Simulation summary

compound  space group  case  theory  result  measured
Li$_{2}$BaTe$_{2}$  Pnma  -  r²SCAN+rVV10  density 4.66 g/cm³; energy above competing phases 18 meV/atom; cohesive energy 3.62 eV/atom  -
Mn3Ni  Pm-3m  -  OFR2  density 8.47 g/cm³; states at Fermi level 0.66 per eV per atom  -
Hf$_{2}$GeO$_{6}$  P2$_{1}$/c  without spin polarization  r2SCAN  density 9.00 g/cm³; cohesive energy 6.85 eV/atom  -
Li$_{4}$NbO$_{5}$  C2/c  -  r2SCAN  density 3.60 g/cm³; energy above competing phases 102 meV/atom; cohesive energy 5.01 eV/atom  -
β-V$_{2}$O$_{5}$  P2$_{1}$/m  -  r²SCAN+U  density 3.71 g/cm³; energy above competing phases 23 meV/atom  V2O5 (Pmmn): density = 3.4 g/cm³ (given as relative density)
Fe$_{3}$Ru$_{3}$Ag  Cm  -  r2SCAN  density 10.17 g/cm³; energy above competing phases 92 meV/atom; cohesive energy 5.02 eV/atom; states at Fermi level 0.69 per eV per atom  -
FeNi$_{2}$Bi  Amm2  -  r²SCAN+rVV10  density 9.58 g/cm³; energy above competing phases 65 meV/atom; cohesive energy 4.35 eV/atom; states at Fermi level 0.54 per eV per atom  -
Hf5C2  P-3m1  -  r2SCAN  density 12.72 g/cm³; cohesive energy 7.35 eV/atom; states at Fermi level 0.417 per eV per atom  -
Sn$_{2}$ClF$_{3}$  P2$_{1}$3  -  r2SCAN  density 4.57 g/cm³; energy above competing phases -16 meV/atom; cohesive energy 3.86 eV/atom  -
ZrTiMnFe$_{3}$  R3m  -  r2SCAN  density 6.98 g/cm³; energy above competing phases 7 meV/atom; cohesive energy 4.80 eV/atom; states at Fermi level 0.35 per eV per atom  -
NiMo$_{2}$O$_{7}$  Pa$\bar{3}$  -  r²SCAN+U+rVV10  density 3.63 g/cm³; energy above competing phases 82 meV/atom  -
ScWGe2  Pnnm  -  r2SCAN  density 8.96 g/cm³; energy above competing phases 42 meV/atom; cohesive energy 5.34 eV/atom; states at Fermi level 0.32 per eV per atom  -